{"formula": "manganese aluminum", "sg": "Pm-3m", "case": "uniaxially strained by +1.5% along [111], zero transverse strain", "xc": "LDA", "density of electronic states g(E) within roughly 0.2 eV on either side of the Fermi level [states/eV per atom]": 1.117, "mean Fermi velocity ⟨vF⟩ [10⁵ m/s]": 2.623, "spin polarisation of the electronic states near the Fermi level [%]": -82.32, "maximum local spin moment [Bohr magnetons]": 1.740, "strain energy per atom [meV per atom]": 2.682, "σ (uniaxial, tension positive) [GPa]": 4.766, "lab value": "unstrained MnAl (τ, P4/mmm): ordered moment 1.94 μB (for Mn)"}
{"formula": "Zr3Sc6SO2", "sg": "C2/m", "xc": "r²SCAN", "lattice constant a [Å]": 8.243, "cell parameter along the b axis [Å]": 9.315, "c [Å]": 5.963, "calculated density [g/cm^3]": 4.413, "mean NN distance [Å]": 2.267, "angle between the a and c axes of the conventional cell [deg]": 93.13}